Calculated properties

* W3S4Se2 (Cm), 2D sheet, 1-layer-thick film: rev-vdW-DF2 (remark: doubtful) electron effective mass 0.34 m_0
* lead selenite (P21/m), 2D sheet, layer count 3: rVV10 electron effective mass 0.46 m_0
* Zr2O2STe (P21): DFT-LDA electron effective mass 0.91 m_0
* Al2In4P2As3Sb (P1): r²SCAN+D4 electron effective mass 0.11 m_0
* ordered Mg0.5Hg0.5I2 (P21/m), 2D sheet, 1-layer-thick film: PBE+D3(BJ) electron effective mass 0.47 m_0
* Ge2SSe (P21/m): rev-vdW-DF2 electron effective mass 0.26 m_0
* normal spinel magnesium indium oxide: DFT-LDA electron effective mass 0.26 m_0
* La2YLuO6 (Cm): GGA-PBE electron effective mass 1.15 m_0
* alpha-GeSe (Pnma), sheet, 3 layers: rev-vdW-DF2 (remark: doubtful) electron effective mass 2.14 m_0
* orthorhombic GeS (Pnma): GLLB-SC electron effective mass 0.28 m_0
* beta-indium monoselenide, 2D sheet, layer count 2: r²SCAN+D3(BJ) electron effective mass 0.17 m_0
* HfZrTiSnS8, 2D sheet: GGA-PBE electron effective mass 0.42 m_0
* GeSiO3 (R-3), 2D sheet, 1-layer-thick film: rev-vdW-DF2 electron effective mass 1.25 m_0
* h-ScN (P63/mmc): DFT-LDA (remark: doubtful: the gap is so narrow that the bands may be inverted) electron effective mass 0.31 m_0
* ScZnInO4 (R3m): DFT-LDA electron effective mass 0.26 m_0
* CdH2O2 (P-3m1): DFT-LDA electron effective mass 0.31 m_0
* InTeI (P21/c), 2D sheet, 1-layer-thick film: revPBE+D3(BJ) electron effective mass 1.30 m_0
* TeSe11 (C2): rVV10 electron effective mass 0.12 m_0
* BiSbSTe2 (R3m), 2D sheet, 1-layer-thick film: PBE+D3 electron effective mass 0.10 m_0
* SiGeC2O8 (P1): GGA-PBE (remark: doubtful) electron effective mass 1.02 m_0
* Cs4Pb4Br11Cl (Pm): MS2 electron effective mass 0.72 m_0
* In2SeS (P-3m1): r²SCAN electron effective mass 0.14 m_0
* InAlO3 (Cm): DFT-LDA electron effective mass 0.26 m_0
* ordered W0.5Mo0.5Te2 (Pmma): DFT-LDA (remark: doubtful) electron effective mass 0.48 m_0